1. MnCrO(PO₄) in C2/c: r2SCAN+U formation energy -2.40 eV per atom